{"compound": "a-In–Ga–Zn–O with cation ratio In:Ga:Zn = 1:4:1", "system": "14 O atoms (those within 4 Å of the defect) at an O vacancy (charge 0; the missing O was bonded to 1 In, 1 Ga and 2 Zn; nearest metals Zn at 1.7 Å, In at 1.7 Å, Zn at 1.8 Å, Ga at 2.4 Å and Ga at 3.6 Å)", "method": "DFT-r2SCAN", "remark": "not checked against measurements; a learned potential made the glass", "mean O 1s binding energy shift in the initial-state approximation, relative to the same atoms without the defect [eV]": 0.05}
{"compound": "a-In–Ga–Zn–O with cation ratio In:Ga:Zn = 2:3:1", "system": "13 non-hydroxyl O atoms (those within 4 Å of the defect) at interstitial H (charge -1; as a hydroxyl; nearest metals Ga at 2.5 Å, In at 2.7 Å, In at 2.8 Å, In at 3.0 Å and Ga at 3.0 Å)", "method": "DFT-r2SCAN", "remark": "not checked against measurements; a learned potential made the glass; it may ionize in a larger cell; metals trap two of the electrons, and in HSE06 such forms are almost never as stable as charge +1; without the cell's charged background, about 0.2 eV higher per unit of positive charge", "mean O 1s binding energy shift in the initial-state approximation, relative to the same atoms without the defect [eV]": 0.08}
{"compound": "amorphous InGaO_x (In/Ga = 1/2)", "system": "11 O atoms (those within 4 Å of the defect) at interstitial H (charge -1; as H on metal; nearest metals Ga at 1.8 Å, In at 2.0 Å, In at 2.1 Å, Ga at 3.0 Å and Ga at 3.6 Å)", "method": "DFT-r2SCAN", "remark": "not checked against measurements; a learned potential made the glass; usually not the lowest form at this charge; without the cell's charged background, about 0.2 eV higher per unit of positive charge", "mean O 1s binding energy shift in the initial-state approximation, relative to the same atoms without the defect [eV]": -0.04}
{"compound": "a-In–Ga–Zn–O with cation ratio In:Ga:Zn = 1:2:1", "system": "12 O atoms (those within 4 Å of the defect) at interstitial H (charge -1; as H on metal; nearest metals Zn at 1.6 Å, Ga at 1.8 Å, Ga at 2.6 Å, Ga at 3.2 Å and In at 3.2 Å)", "method": "DFT-r2SCAN", "remark": "not checked against measurements; a learned potential made the glass; usually not the lowest form at this charge; includes a lasting rearrangement of the glass; without the cell's charged background, about 0.2 eV higher per unit of positive charge", "mean O 1s binding energy shift in the initial-state approximation, relative to the same atoms without the defect [eV]": -0.23}
{"compound": "amorphous GaZnO_x (Ga/Zn = 1/2)", "system": "16 O atoms (those within 4 Å of the defect) at an O vacancy holding one H (charge -1; as H on metal; the missing O was bonded to 4 Zn; nearest metals Zn at 1.8 Å, Zn at 1.8 Å, Zn at 2.0 Å, Zn at 2.2 Å and Ga at 3.1 Å)", "method": "DFT-r2SCAN", "remark": "not checked against measurements; a learned potential made the glass; it may ionize in a larger cell; metals trap two of the electrons, and in HSE06 such forms are almost never as stable as charge +1; without the cell's charged background, about 0.2 eV higher per unit of positive charge", "mean O 1s binding energy shift in the initial-state approximation, relative to the same atoms without the defect [eV]": -0.14}
{"compound": "a-In–Ga–Zn–O with cation ratio In:Ga:Zn = 3:2:1", "system": "18 non-hydroxyl O atoms (those within 4 Å of the defect) at an O vacancy holding two H (charge +2; as one H on metal and a hydroxyl; the missing O was bonded to 2 In, 1 Ga and 1 Zn; nearest metals Zn at 1.8 Å, Ga at 1.9 Å, In at 2.8 Å, In at 2.8 Å and In at 3.2 Å)", "method": "DFT-r2SCAN", "remark": "not checked against measurements; a learned potential made the glass; without the cell's charged background, about 0.2 eV higher per unit of positive charge", "mean O 1s binding energy shift in the initial-state approximation, relative to the same atoms without the defect [eV]": 0.20}